Calculated properties

In2Ga4PAs5 (space group P3m1) | HSE06 | calculated band gap 0.78 eV